Simulation summary

Q: What does DFT-LDA give for the (100) facet of AlBN2 in P-4m2, #115 (t_film = 4.2 Å)?
A: The electron affinity (EA) is 4.70 eV.

Task: estimate the r2SCAN+rVV10 result for a neutral Co vacancy (6-fold site) in Co5NiS8 in I-4m2 (28-atom cell, from the pure elements).
Answer: ΔEf 2.60 eV

Task: estimate the HSE06 hybrid DFT result for the (010) facet of LaPd2Sn2 in C2/m, #12 (t_film = 13.6 Å).
Answer: WF 3.97 eV

Q: What does r2SCAN-L give for a neutral vacant sulfur site (site 3 of 3) in WMoS3Se in Imm2, #44 (24-atom supercell, referenced to the pure elements) (remark: doubtful: it includes the strain energy of another functional's geometry)?
A: The ΔEf is 3.08 eV.